Computed values

When the [Mn(SO₄)(H₂O)₅]⁺ cation in water (octahedral, quintet, ligand bound by 1 sulfuryl O; ligand, in any protonation state: sulfate) is calculated with ωB97M-V/SMD//B3LYP-D4 with no outer waters, the Wiberg bond order from Mn to the ligand's sulfuryl O is 0.63, the min. Mn–O(aqua) Wiberg bond order (WBO) is 0.18 and the WBI_max(Mn–OH₂) is 0.31.